First-principles data

gaseous FCN⁺, doublet, cation of: cyanogen fluoride by ωB97X-D3(BJ) → C-F distance 1.202 Å, C-N distance 1.215 Å, F-C-N angle 180 degrees
gaseous CFClBr2⁺, doublet, rearranged, cation of: dibromochlorofluoromethane by ωB97X-D3(BJ) → C-F distance 1.305 Å, C-Cl distance 1.695 Å, shortest C-Br distance 1.960 Å